Simulation summary

* Pd adatom at a close-packed Cu(100) step: transition-state theory on PBEsol with r2SCAN+rVV10's prefactor (remark: the same calculation in r2SCAN+rVV10 missed its lab check on barriers) downhill hop rate across the step edge, per path, 25 °C 3e-09 s⁻¹, downhill hop rate across the step edge, per path, 100 °C 5.1e-05 s⁻¹, downhill hop rate across the step edge, per path, 250 °C 3.4 s⁻¹, downhill hop rate across the step edge, per path, 400 °C 1600 s⁻¹
* Sb adatom at a close-packed Rh(100) step: transition-state theory on RPBE with PBEsol's prefactor (remark: the same calculation in r2SCAN+rVV10 missed its lab check on barriers) downhill hop rate across the step edge, per path, 25 °C 1e-08 s⁻¹, downhill hop rate across the step edge, per path, 100 °C 0.00013 s⁻¹, downhill hop rate across the step edge, per path, 250 °C 6.2 s⁻¹, downhill hop rate across the step edge, per path, 400 °C 2400 s⁻¹
* single adatom of Zr at a step of type A (square microfacet) on Pd(111): transition-state theory on PBEsol (remark: the same calculation in r2SCAN+rVV10 missed its lab check on barriers; the adatom is metastable, as it's lower once it enters or rearranges the surface) downhill hop rate across the step edge, per path, 25 °C 6.9e-11 s⁻¹, downhill hop rate across the step edge, per path, 100 °C 2.3e-06 s⁻¹, downhill hop rate across the step edge, per path, 250 °C 0.34 s⁻¹, downhill hop rate across the step edge, per path, 400 °C 250 s⁻¹
* a single Zr adatom at an A step (with a square microfacet) of Ru(0001): transition-state theory on PBEsol (remark: the same calculation in r2SCAN+rVV10 missed its lab check on barriers) downhill hop rate across the step edge, per path, 25 °C 2.9 s⁻¹, downhill hop rate across the step edge, per path, 100 °C 690 s⁻¹, downhill hop rate across the step edge, per path, 250 °C 360000 s⁻¹, downhill hop rate across the step edge, per path, 400 °C 1.1e+07 s⁻¹